Calculated properties

We ran rev-vdW-DF2//r2SCAN+rVV10 on partially F-exchanged GaN(10-10) (1.0 NH2 per nm² replaced by F), originally with one NH2 on each top Ga and one H on each top N (0.99 nm² supercell) and found that its shift of the vacuum level from the unmodified surface, relative to the potential deep in the slab is 0.29 eV.
When initially clean Si(111)-(2×2) adatom–rest-atom surface after adsorption of 3.9 F atoms per nm² (1.53 nm² supercell) is calculated with rev-vdW-DF2//r2SCAN+rVV10 (remark: r2SCAN+rVV10 missed its lab check on level shifts), the shift of the vacuum level from the unmodified surface, relative to the potential deep in the slab is 0.71 eV.
When Ge(110), with one H on each top Ge atom, after adsorbing 1.5 H per nm² (1.36 nm² cell) is calculated with HSE06//r2SCAN+rVV10 (remark: a rebuilt layer, which a real surface needn't reach; r2SCAN+rVV10 missed its lab check on level shifts), the shift of the vacuum level from the unmodified surface, relative to the potential deep in the slab is 0.05 eV.
When initially bare monoclinic WO3(001), after replacing 5.5 O per nm² by 2 F each (1.08 nm² cell) is calculated with r2SCAN+rVV10 (remark: a rebuilt layer, which a real surface needn't reach), the shift of the vacuum level from the unmodified surface, relative to the potential deep in the slab is 0.95 eV.
When the (10-10) face of beta-Si3N4, initially pristine, after hydrogen adsorption to a coverage of 4.5 atoms per nm² (1.32 nm² supercell) is calculated with rev-vdW-DF2//r2SCAN+rVV10 (remark: a rebuilt layer, which a real surface needn't reach), the shift of the vacuum level from the unmodified surface, relative to the potential deep in the slab is -0.88 eV.
When OH-bearing a-Ta2O5 + 6.3 HCl(ads)/nm² in a rearranged geometry (1.27 nm² supercell) is calculated with RPBE//r2SCAN+rVV10 (remark: a rebuilt layer, which a real surface needn't reach; one patch of a glass that a learned potential made; the starting surface has a lower form), the shift of the vacuum level from the unmodified surface, relative to the potential deep in the slab is 1.40 eV.
When a rearranged form of amorphous SiO2 with F, after adsorbing 4.1 HF per nm² (1.45 nm² cell) is calculated with HSE06//r2SCAN+rVV10 (remark: a rebuilt layer, which a real surface needn't reach; one patch of a glass that a learned potential made), the shift of the vacuum level from the unmodified surface, relative to the potential deep in the slab is -0.03 eV.
We ran r2SCAN+rVV10 on 4H-SiC(000-1) with each top C singly capped by H, 3.1 H per nm² of which are replaced by Br (0.98 nm² supercell) (remark: on the hexagonally stacked one of this polytype's two terraces; this method missed its lab check on level shifts) and found that its shift of the vacuum level from the unmodified surface, relative to the potential deep in the slab is 1.18 eV.
We ran RPBE//r2SCAN+rVV10 on initially bare wurtzite ZnO(10-10), after adsorbing 3.0 HCl per nm² (1.34 nm² cell) and found that its shift of the vacuum level from the unmodified surface, relative to the potential deep in the slab is 0.48 eV.